{"formula": "CoSiTe₄", "sg": "P2/m", "xc": "HSE06+D3", "net magnetization [μB per atom]": 0.00}
{"formula": "Cu₅GaO₄", "sg": "P1̄", "xc": "r2SCAN meta-GGA", "remark": "the magnetic order is undecided", "net magnetization [μB per atom]": 0.00}
{"formula": "CoIr₂Be", "sg": "P4/mmm", "xc": "r2SCAN meta-GGA", "net magnetization [μB per atom]": 0.00}
{"formula": "MnFeVO₅", "sg": "Pnma", "xc": "r²SCAN+U", "net magnetization [μB per atom]": 0.00}